First-principles data

Within r2SCAN+rVV10, MnGeTe$_{3}$ (Cc, No. 9) is found to have a magnetic moment per atom of 0.00 Bohr magnetons per atom.
intermetallic TaGa$_{4}$ (Im$\bar{3}$m, No. 229) was studied in DFT (r2SCAN), where its magnetic moment per atom equals 0.00 Bohr magnetons per atom.
Within DFT (r2SCAN), LaPtSn (I41md) is found to have a magnetic moment per atom of 0.00 Bohr magnetons per atom.
CsPbBiBr$_{6}$ (cesium lead bismuth bromide) (P2$_{1}$/m, No. 11) was studied in r2SCAN+rVV10, where its magnetic moment per atom equals 0.00 Bohr magnetons per atom.
Rb5Tl2In2I9 (P-3m1) was studied in DFT (r2SCAN), where its magnetic moment per atom equals 0.00 Bohr magnetons per atom.
Li2Y3Mn2Te8 (R-3m) was studied in DFT (PBE), where its magnetic moment per atom equals 0.60 Bohr magnetons per atom.
Within r2SCAN+rVV10, BaHfF$_{6}$ (barium hexafluorohafnate) (Pmma, No. 51) is found to have a magnetic moment per atom of 0.00 Bohr magnetons per atom.
intermetallic Gd$_{3}$Au$_{3}$Bi$_{4}$ (I$\bar{4}$3d, No. 220) was studied in DFT (r2SCAN), where its magnetic moment per atom equals 0.00 Bohr magnetons per atom.
Within hybrid DFT (HSE06), VTcF6 (R-3) is found to have a magnetic moment per atom of 0.00 Bohr magnetons per atom.
As measured, Mn0.5Cr0.5O2 (alloy, orthorhombically distorted rutile, CaCl2 type, Pnnm) has a saturation moment per atom of 0.107 μB. Within r2SCAN+U, MnCrO$_{4}$ (manganese chromate) (Cmcm, No. 63) is found to have a magnetic moment per atom of 0.83 Bohr magnetons per atom.
Na$_{3}$BaBiO$_{5}$ (sodium barium bismuth oxide) (C2/m, No. 12) was studied in r2SCAN+rVV10, where its magnetic moment per atom equals 0.00 Bohr magnetons per atom.
LuOCl (lutetium oxychloride) (Pmmn, No. 59) was studied in HSE06+D3, where its magnetic moment per atom equals 0.00 Bohr magnetons per atom.
K$_{2}$ZrSiO$_{5}$ (P4/nmm, No. 129) was studied in DFT (r2SCAN), where its magnetic moment per atom equals 0.00 Bohr magnetons per atom.
Within DFT (r2SCAN), NaPd$_{2}$H$_{5}$ (sodium palladium hydride) (Cmmm, No. 65) is found to have a magnetic moment per atom of 0.00 Bohr magnetons per atom.
Si$_{2}$ON$_{2}$ (disilicon dinitride oxide) (Cmc2$_{1}$, No. 36) was studied in DFT (r2SCAN), where its magnetic moment per atom equals 0.00 Bohr magnetons per atom.
Within DFT (r2SCAN), intermetallic Y$_{3}$FeNi$_{2}$Al$_{3}$ (P$\bar{6}$2m, No. 189) is found to have a magnetic moment per atom of 0.00 Bohr magnetons per atom.